Computed values

When MgGeS3 (space group P21/c) is calculated with r2SCAN+rVV10, the formation energy from the elements is -0.9 eV atom⁻¹.